With RPBE//r²SCAN+rVV10, we obtain for the removal of one surface atom as Ir(g) on initially bare Ir(111), after adsorbing 11.8 S per nm² (0.76 nm² cell) (remark: not checked against measurements; a rebuilt layer, which a real surface needn't reach; an upper bound) an E_rem, lowest value among the sites found, any ligands sourced from the surface of 7.05 eV.